hydroxylated α-Al2O3(0001) surface with 15.3 bridging OH groups per nm², band of the bend of OH bonded to two Al (the 2nd highest in wavenumber of 3 such; one mode per cell) at the reacting site before the step O-H* + HfBr4 → O-HfBr3* + HBr, 1.4 nm² cell | GGA-PBEsol (remark: not checked against measurements; less sure, as it couples to atoms that were held) | out-of-plane IR intensity per cell 0.0 km/mol
β-Si3N4(0001) with 6.0 OH and 6.0 NH per nm², band of the antisymmetric Si-O stretch of O bonded to two Si (one mode per cell) at the reacting site after the step O-H* + SiMe3(NMe2) → O-SiMe3* + HNMe2, 1.5 nm² cell | r2SCAN+rVV10 (remark: not checked against measurements; the product may have lower forms) | out-of-plane IR intensity per cell 250 km/mol
α-cristobalite SiO2(101) with 4.9 single silanols per nm², band of the antisymmetric Si-O stretch of O bonded to two Si (one mode per cell) at the reacting site before the step O-SiMe3* + HfCl4 → O-HfCl3* + SiMe3Cl (earlier: SiMe3(NMe2) binds at O-H and loses NMe2 as HNMe2), 1.6 nm² cell | GGA-PBEsol (remark: not checked against measurements; rough, from few k-points) | in-plane infrared intensity Ix + Iy per cell 12 km/mol
amorphous InGaZnO4 surface carrying 6.9 × 10¹⁴ OH/cm², band of the O-H stretch of OH bonded to two Zn (one mode per cell) at the reacting site after the step O-H* + O-SiH2(NEt2)* → (O)2SiH2* + HNEt2 (earlier: SiH2(NEt2)2 binds at O-H and loses NEt2 as HNEt2), 1.2 nm² cell | r2SCAN+rVV10 (remark: not checked against measurements; one small patch, and a learned potential made the glass; the product may have lower forms) | out-of-plane IR intensity per cell 26 km/mol
O/Mo(110) (2×1), 0.5 ML in threefold hollow sites, band of the rock of CH3 bonded to Si (mixed with the antisymmetric Si-C stretch of CH3 bonded to Si; the 3rd highest in wavenumber of 3 such; 3 modes per cell) at the reacting site after the step SiMe3(NMe2) → SiMe3* + NMe2*, 1.1 nm² cell | r2SCAN+rVV10 (remark: not checked against measurements; the product may have lower forms) | out-of-plane IR intensity per cell 0.0 km/mol
otherwise H-covered Ge(110), band of the bend of GeH bonded to three Ge (2 modes per cell) beside the reacting site before the step PH3(g) → PH2* + H* (at two bonded surface atoms (bare Ge and bare Ge)), 1.4 nm² cell | r2SCAN+rVV10 (remark: not checked against measurements) | out-of-plane IR intensity per cell 1.5 km/mol
Si(001)-(2×1) slab with the remaining surface sites passivated by hydrogen, band of the rock of GeH3 bonded to Ge (2 modes per cell) at the reacting site after the step Ge2H6(g) → Ge2H5* + H* (at the two atoms of one dimer (bare Si and bare Si)), 2.4 nm² cell | GGA-PBEsol (remark: not checked against measurements; the product may have lower forms; rough, from few k-points) | in-plane infrared intensity Ix + Iy per cell 23 km/mol
pristine Cu(100) slab, band of the rock of CH3 bonded to N (the 3rd highest in wavenumber of 4 such; one mode per cell) at the reacting site after the step SiMe3(NMe2) → SiMe3* + NMe2*, 1.0 nm² cell | GGA-PBEsol (remark: not checked against measurements; the product may have lower forms) | out-of-plane IR intensity per cell 0.0 km/mol
Ir(111) with 0.25 ML of O in fcc hollows, (2×2), band of the C-C stretch of CH bonded to two C and Ir (mixed with the bend of CH bonded to two C and Ir; the higher in wavenumber of 2 such; one mode per cell) at the reacting site after the step RuCp2 → Ru(C5H5)* + C5H5*, 1.0 nm² cell | rev-vdW-DF2 (remark: not checked against measurements; the product may have lower forms) | out-of-plane IR intensity per cell 0.0 km/mol
bare monoclinic ZrO2 (-111) slab, band of the skeletal bend at N bonded to two C and two Zr (mixed with the antisymmetric Zr-N stretch of N bonded to two C and two Zr; skeletal bend at Zr bonded to N and six O; the lower in wavenumber of 2 such; one mode per cell) at the reacting site after the step SiMe3(NMe2) → SiMe3* + NMe2*, 1.3 nm² cell | GGA-PBEsol (remark: not checked against measurements; the product may have lower forms; less sure, as it couples to atoms that were held; rough, from few k-points) | in-plane infrared intensity Ix + Iy per cell 150 km/mol
amorphous HfO2 surface carrying 6.7 × 10¹⁴ OH/cm², band of the rock of CH3 bonded to Si (the highest in wavenumber of 3 such; 3 modes per cell) at the reacting site after the step O-H* + SiMe3(NMe2) → O-SiMe3* + HNMe2, 1.2 nm² cell | GGA-PBEsol (remark: not checked against measurements; one small patch, and a learned potential made the glass; the product may have lower forms) | out-of-plane IR intensity per cell 25 km/mol
clean β-Ga2O3(010) slab, band of the rock of CH3 bonded to Si (mixed with the antisymmetric Si-C stretch of CH3 bonded to Si; the 2nd highest in wavenumber of 3 such; 2 modes per cell) at the reacting site after the step SiMe3(NMe2) → SiMe3* + NMe2*, 1.4 nm² cell | r2SCAN+rVV10 (remark: not checked against measurements; the product may have lower forms) | out-of-plane IR intensity per cell 3.8 km/mol